{"compound": "bilayer of GaSe-type Ga2SeTe (Se-Ga-Ga-Te from the bottom) on SnSe2 midway between AbC AccA and AbC BaaB stacking", "system": "site order bottom to top, uppercase = anion, coherently strained layers", "method": "LDA", "remark": "not checked against measurements; rough, as the gap is nearly or fully closed", "energy relative to AbC AccA stacking [meV per unit cell]": 19.35, "spacing of the atomic planes bounding the van der Waals gap [angstrom]": 3.075, "out-of-plane potential difference (top minus bottom, in vacuum) [mV]": 552.4}
{"compound": "bilayer of GaSe-type GaInS2 (S-Ga-In-S from the bottom) on HfSe2 midway between AbC AccA and AbC BaaB stacking", "system": "site order bottom to top, uppercase = anion, coherently strained layers", "method": "LDA", "remark": "not checked against measurements", "energy relative to AbC AccA stacking [meV per unit cell]": 22.99, "spacing of the atomic planes bounding the van der Waals gap [angstrom]": 3.077, "out-of-plane potential difference (top minus bottom, in vacuum) [mV]": -352.5}
{"compound": "an antiparallel bilayer of GaSe-type AlSe on HfSe2 in AbC BaaB stacking", "system": "sites lettered from the bottom, anions in capitals, strained to a common lattice", "method": "rev-vdW-DF2", "remark": "not checked against measurements; sensitive to the choice of valence shells", "energy relative to AbC AccA stacking [meV per unit cell]": 13.94, "spacing of the atomic planes bounding the van der Waals gap [angstrom]": 3.221}
{"compound": "bilayer of GaSe-type Ga2SSe (S-Ga-Ga-Se from the bottom) on HfS2 with its upper layer shifted 1/6 of the cell's long diagonal from AbC CbbC stacking", "system": "sites lettered bottom to top, anions in capitals, strained to a common lattice, AbC AccA at 1/3", "method": "r2SCAN+rVV10", "remark": "not checked against measurements", "energy relative to AbC AccA stacking [meV per unit cell]": 43.23, "spacing of the atomic planes bounding the van der Waals gap [angstrom]": 3.443, "out-of-plane potential difference (top minus bottom, in vacuum) [mV]": 286.3}
{"compound": "a bilayer of GaSe-type Ga2SSe (S-Ga-Ga-Se from the bottom) on SnS2 in AbC CbbC stacking", "system": "sites lettered from the bottom, anions in capitals, strained to a common lattice", "method": "rev-vdW-DF2", "remark": "not checked against measurements; sensitive to the choice of valence shells", "energy relative to AbC AccA stacking [meV per unit cell]": 71.34, "spacing of the atomic planes bounding the van der Waals gap [angstrom]": 3.705}